DFT results

[r2SCAN meta-GGA] monoclinic Cu2O3Tl2 (C2/m): volumetric mass density = 7.92 g/cm^3, formation energy with respect to competing phases = 47 meV atom⁻¹, E_coh = 3.60 eV per atom, total density of states (TDOS) at EF = 0.19 per eV per atom
[HSEsol] PbFCl-type BaFI: net spin moment = 0.0 μB per atom
[r2SCAN meta-GGA] orthorhombic B6Lu2Ni3 (Cmmm): volumetric mass density = 8.87 g/cm^3, formation energy with respect to competing phases = -34 meV atom⁻¹, E_coh = 6.06 eV per atom, total density of states (TDOS) at EF = 0.35 per eV per atom
[r2SCAN meta-GGA] orthorhombic FeLi2N2 (Ibam): site magnetic moment (max.) = 2.31 Bohr magnetons, Js = 0.00 T, ferromagnetic stabilization energy relative to the lowest competing magnetic order = -242 meV per magnetic atom